When an ordered Si$_{0.5}$Ge$_{0.5}$(0001) slab (space group No. 166) (d$_{slab}$ = 12.9 Å, hydrogen termination) is calculated with DFT-LDA, the ionization potential is 4.7 eV.